Q: What does r2SCAN meta-GGA give for VRh2Pt8 in #12?
A: The average partial charge on vanadium by Bader partitioning is 1.46 e, the average partial charge on rhodium by Bader partitioning is 0.22 e and the average partial charge on platinum by Bader partitioning is -0.24 e.

Q: What does r²SCAN+rVV10 shifted to the HSE06 gap give for K3Ag3Bi2 in #166?
A: The static refractive index n(0) is 3.17, the electronic part of the relative permittivity (εel) is 10.0, the n at 589 nm is 4.90, the optical anisotropy Δn in the long-wavelength limit is 0.228, the Δn at 589 nm is 1.825 and the lowest photon energy with direct absorption coefficient α_dir ≥ 1 μm⁻¹ is 1.50 eV.

Task: estimate the r2SCAN meta-GGA result for Ti2MnPd in #123 (remark: metallic, and in good metals electrons carry most of the heat).
Answer: B/G ratio 3.05, longitudinal sound velocity 5.91 km/s, shear sound velocity 2.82 km/s, Debye-averaged speed of sound 3.18 km/s, Debye temperature 390 K and minimum lattice contribution to the thermal conductivity 1.1 W/m-K

Task: estimate the r²SCAN+rVV10 result for ZrInBi in #139.
Answer: CIE L* 78, a* (CIELAB colour) -2, b* value 2 and colour coordinate C* (CIELAB) 3

Q: What does r²SCAN+U give for CsEuAsS3 in #14?
A: The avg. spin mag. moment per Eu (own + induced) is 6.97 μ_B.

Task: estimate the r2SCAN meta-GGA result for RhPdAuSn in #47 (remark: metallic, and in good metals electrons carry most of the heat).
Answer: B/G ratio 3.06, longitudinal sound velocity 4.32 km/s, shear sound velocity 2.06 km/s, Debye-averaged speed of sound 2.32 km/s, Debye temperature 272 K and minimum lattice contribution to the thermal conductivity 0.73 W/m-K

Task: estimate the r2SCAN meta-GGA result for SnMo6S8 in R-3.
Answer: CIE L* 71, a* (CIELAB colour) 1, b* value -1 and colour coordinate C* (CIELAB) 1

Task: estimate the r2SCAN meta-GGA result for TaRhIrPd in Pmmm.
Answer: average partial charge on tantalum by Bader partitioning 1.67 e, average partial charge on rhodium by Bader partitioning -0.44 e, average partial charge on iridium by Bader partitioning -0.82 e and average partial charge on palladium by Bader partitioning -0.41 e

Task: estimate the r2SCAN meta-GGA result for SrZn2In2 in #139.
Answer: plasma energy ħω_p 6.13 eV, root-mean-square Fermi velocity 9.64 ×10⁵ m/s, product of electrical resistivity ρ and carrier mean free path λ 12.9 ×10⁻¹⁶ Ω m², min. plasma freq. 5.64 eV, ωp,max 6.36 eV and resistivity–mean free path product along the best axis 12.1 ×10⁻¹⁶ Ω m²

Q: What does r2SCAN meta-GGA give for Ta3Zn4 in I4/mmm?
A: The interband ε2 averaged over 800–2500 nm is 32.

Q: What does r2SCAN meta-GGA give for Rh4Sn3Sb in #6?
A: The average partial charge on rhodium by Bader partitioning is -0.64 e, the average partial charge on tin by Bader partitioning is 0.68 e and the average partial charge on antimony by Bader partitioning is 0.51 e.

Q: What does r2SCAN meta-GGA give for HfZrPd6 in #194?
A: The nearest-neighbour Pd–Pd distance is 2.77 Å, the first-neighbor distance r(Hf–Pd) is 2.82 Å and the first-neighbor distance r(Zr–Pd) is 2.82 Å.